With r²SCAN+rVV10, we obtain for iron monoselenide (P2/c) a largest atomic moment of 3.18 μB, a magnetisation of 0.00 T, a size of the spin polarisation at Fermi level of 0.00 % and a lead of parallel spins over the best other order of -165.2 meV per magnetic atom.
Calculations on La2Tc3O9 (Imma) with HSE06 hybrid DFT yield a largest atomic moment of 1.61 μB, a magnetisation of 0.00 T and a lead of parallel spins over the best other order of -293 meV per magnetic atom.
With r2SCAN meta-GGA, we obtain for Zn3MnVN4 (P1) a largest atomic moment of 3.61 μB, a magnetisation of 0.00 T, a size of the spin polarisation at Fermi level of 0.00 % and a lead of parallel spins over the best other order of -197 meV per magnetic atom.
Calculations on CoRuO3 (R3c) with r²SCAN+U yield a largest atomic moment of 2.49 μB, a magnetisation of 0.23 T and a lead of parallel spins over the best other order of -35 meV per magnetic atom.